{"formula": "C11H7ClO3", "sg": "P-1", "xc": "r2SCAN+rVV10", "computed least direct gap [eV]": 2.63}
{"formula": "NbIr4Al5", "sg": "P4/mmm", "xc": "DFT (r2SCAN)", "resistivity times mean free path along worst axis [×10⁻¹⁶ Ω m²]": 25.2}
{"formula": "Mg5Ag6Sn", "sg": "Cmmm", "xc": "DFT (r2SCAN)", "resistivity times mean free path along worst axis [×10⁻¹⁶ Ω m²]": 18.5}
{"formula": "Ge2WF8", "sg": "P-1", "xc": "r2SCAN+U+rVV10", "formation energy [eV per atom]": -2.38}